Simulation summary

DFT (r2SCAN) predicts that K2PdI2Br4 (No. 8) has a magnetic moment per atom of 0.0 μB per atom.